Simulation summary

With DFT (PBEsol), we obtain for Al4Cu4Au3AgMn4 in #215 an E_form of -0.1 eV/atom.
Calculations on GaIn2Ba in #38 with PET-OMAD-S (machine-learned potential) yield an E_form of -0.4 eV/atom.
Calculations on CrSrF6 in #166 with r2SCAN meta-GGA yield an E_form of -3.3 eV/atom.
Calculations on PtCoSr2O6 in #87 with r2SCAN meta-GGA (remark: doubtful: it relaxed to a cell whose proportions differ from the given one's by over 8%) yield an E_form of -1.8 eV/atom.
With rev-vdW-DF2, we obtain for Hf2S2SeTe in Pm an E_form of -1.4 eV/atom.
With DFT (PBEsol), we obtain for In2Ni2Rh4BC in #139 an E_form of -0.3 eV/atom.
With r²SCAN+SOC, we obtain for MgHfAs2 in R3m (remark: doubtful: it includes the strain energy of another functional's geometry) an E_form of -0.9 eV/atom.
With HSE06 hybrid DFT, we obtain for Cu2LaP2 in #129 (remark: doubtful: it includes the strain energy of another functional's geometry) an E_form of -0.8 eV/atom.
With vdW-DF2, we obtain for Mo3Ti in #11 (remark: doubtful: it includes the strain energy of another functional's geometry) an E_form of -0.1 eV/atom.
With DFT-LDA, we obtain for SrH2PbO2Br2 in Cm (remark: doubtful: it includes the strain energy of another functional's geometry) an E_form of -1.8 eV/atom.
With HSE06 hybrid DFT, we obtain for La5RuSn2 in Pbam (remark: doubtful: it includes the strain energy of another functional's geometry) an E_form of -0.7 eV/atom.
With r2SCAN meta-GGA, we obtain for Tl2MgSiTeSe3 in #8 an E_form of -0.7 eV/atom.
With MACE-MPA-0 (machine-learned potential), we obtain for pyrite-type platinic oxide an E_form of -0.6 eV/atom. In experiments on PtO2 (phase not stated), the formation enthalpy is -134 kJ/mol (298 K).
Calculations on a two-dimensional crystal of Sb6Se4Te5 in #12 (1 ML) with PBEsol+D3(BJ) (remark: doubtful: it includes the strain energy of another functional's geometry) yield an E_form of 0.0 eV/atom.
Calculations on AcNaTe2 in #166 with DFT (PBEsol) yield an E_form of -1.4 eV/atom.
With HSE06 hybrid DFT, we obtain for PdMg2 in #140 (remark: doubtful: it includes the strain energy of another functional's geometry) an E_form of -0.6 eV/atom.
With r²SCAN+SOC, we obtain for monoclinic Pt3Si (remark: doubtful: it includes the strain energy of another functional's geometry) an E_form of -0.5 eV/atom. In experiments on Pt3Si (phase not stated), the formation enthalpy is -211 kJ/mol (298 K).
Calculations on BaSeP2O8 in C2/m with SevenNet-0 (machine-learned potential) yield an E_form of -2.0 eV/atom.
With DFT (PBEsol), we obtain for In2Rh in #140 an E_form of -0.4 eV/atom.
With HSE06+D3(BJ), we obtain for Ti2ZrHfTe8 in #12 (remark: doubtful: it includes the strain energy of another functional's geometry) an E_form of -0.9 eV/atom.
With HSE06 hybrid DFT, we obtain for TiNbGe in P-62m (remark: doubtful: it includes the strain energy of another functional's geometry) an E_form of -0.7 eV/atom.
Calculations on NiNb2 in #140 with r²SCAN+rVV10 yield an E_form of -0.2 eV/atom.
With BEEF-vdW, we obtain for Ni2Zr3HfGe2Si2 in #8 (remark: doubtful: it includes the strain energy of another functional's geometry) an E_form of -0.8 eV/atom.
With GAM, we obtain for Cd2Zn2Y2Mg in #12 an E_form of -0.1 eV/atom.
Calculations on InAg8 in #139 with r²SCAN+SOC (remark: doubtful: it includes the strain energy of another functional's geometry) yield an E_form of 0.0 eV/atom.
With r2SCAN meta-GGA, we obtain for Sc6SiTe5 in #12 an E_form of -1.3 eV/atom.
With GAM, we obtain for SnInAg in #216 (remark: doubtful: it includes the strain energy of another functional's geometry) an E_form of 0.2 eV/atom.
With MS-PBEl, we obtain for La4MgCaSe3S3 in #10 an E_form of -1.9 eV/atom.
Calculations on CaSc4Ni5 in P4/mmm with optB88-vdW (remark: doubtful: it includes the strain energy of another functional's geometry) yield an E_form of -0.5 eV/atom.
Calculations on InGa5Al2As8 in C2 with r²SCAN+rVV10 yield an E_form of -0.5 eV/atom.
With DFT (PBEsol), we obtain for MnLiTlRbH6 in #156 an E_form of -0.1 eV/atom.
Calculations on TaMn2Si in Fm-3m with SevenNet-0 (machine-learned potential) yield an E_form of -0.4 eV/atom.